First-principles data

NbFe8Al3 (P3m1), Pb substituting for Al (next to 3 Al, 12 Fe and 1 Nb), 1 in 9; PBEsol; electronic DOS in a window of about ±0.4 eV centered on the Fermi energy 0.986 states/eV per atom; spin polarisation in the vicinity of the Fermi level 0.92 %; total spin magnetic moment of the cell 32.79 μB; maximum site-projected spin moment 1.682 μB
Ti4MoC5 (#166); HSE06; electronic DOS in a window of about ±0.4 eV centered on the Fermi energy 0.179 states/eV per atom; G_Hill 218.2 GPa; E_VRH 526.0 GPa; elastic stiffness constant C11 592.9 GPa; elastic stiffness constant C12 140.9 GPa; elastic stiffness constant C13 159.4 GPa
TaTi4C5 (#87), neutral C-site vacancy (VC) (next to 2 Ta and 4 Ti), 30-atom cell, from the pure elements; PBEsol; E_form 0.75 eV
InGaZnO4 (indium gallium zinc oxide) (#160), Pt-for-In substitution (PtIn), 1 in 4; r2SCAN; unit-cell edge length a 3.302 Å; unit-cell parameter c 25.74 Å; average nearest-neighbor distance at the 6-coordinate dopant site 2.133 Å; atomic volume change ΔΩ/Ω_0 -0.608 %
Cs2MnCl6 (#225); PBEsol+SOC; maximum site-projected spin moment 2.871 μB; highest atom-resolved orbital moment m_L in absolute value 0.001 μB
Cu2SiTe3 (Imm2), (100) surface, 6.3 Å film; HSE06 (remark: doubtful: it includes the strain energy of another functional's geometry); γ_surf 0.33 J m⁻²
K2SrZn2Se4 (C2/m); vdW-DF-cx (remark: doubtful: it includes the strain energy of another functional's geometry); formation energy from the elements -1.18 eV atom⁻¹
Hf6PdAs2 (#157), Ta-for-Hf substitution (TaHf) (4-fold site), 1 in 18; SOGGA; electronic DOS in a window of about ±0.4 eV centered on the Fermi energy 0.596 states/eV per atom
HfZr2PtTe8 (#156), neutral Zr-site vacancy (VZr) (site 2 of 2), 36-atom cell, from the pure elements; r2SCAN+D3(BJ)+SOC (remark: doubtful: it includes the strain energy of another functional's geometry); E_form 5.53 eV
Al2SiO5 (#58), In-for-Si substitution (InSi), 1 in 4; r2SCAN; calculated largest energy gap near the Fermi level 3.507 eV; calculated ε(lowest unoccupied) − ε(highest occupied) 1.342 eV; vs experimental value: undoped Al2SiO5 (andalusite, Pnnm): band gap 9.2 eV (300 K, normal-incidence specular reflectance)
Sr2ZnSb2 (#72), Ge-for-Sb substitution (GeSb), 1 in 12; HSE06; substitution energy E_sub 1.79 eV
Rh4Cu5 (#139); PBEsol; electronic DOS in a window of about ±0.4 eV centered on the Fermi energy 1.091 states/eV per atom
RaCoN3 (#12); PBEsol; average volume per atom 19.2 A^3/atom
MoCoNi2 (#63); HSE06 (remark: doubtful: it includes the strain energy of another functional's geometry); formation energy from the elements 0.30 eV atom⁻¹
Si2GeSn (#24); r2SCAN; calculated largest energy gap near the Fermi level 0.503 eV; calculated ε(lowest unoccupied) − ε(highest occupied) 0.503 eV
KCl (muriate of potash), neutral Cl-site vacancy (VCl), 32-atom cell, K-rich; PET-OMat-S (machine-learned potential); E_form 0.34 eV